Simulation summary

* low-density non-crystalline InGaZnO₄ (mass density 5.53 g/cm³), nearest metal to an H on metal at interstitial H (charge -1): LAK ΔSCF on r2SCAN geometries (remark: not checked against measurements; a learned potential made the glass; without the cell's charged background, about 0.2 eV higher per unit of positive charge; most sites include a lasting rearrangement of the glass; most sites probably have a lower form) Ga 2p XPS binding-energy shift from the element's average in the defect-free film (mean over 7 Ga-occupied sites) -0.16 eV, lowest Ga 2p binding energy shift among 7 Ga sites with respect to the Ga average in the defect-free film -0.43 eV, Ga 2p core-level binding energy shift relative to the Ga average in the defect-free film (maximum over 7 sites where the atom is Ga) 0.20 eV, average Ga 2p binding energy of the 3 sites bonded to 3 O and 1 H minus the average for Ga in the defect-free film -0.13 eV, average Ga 2p binding energy of the 4 sites bonded to 4 O and 1 H minus the average for Ga in the defect-free film -0.19 eV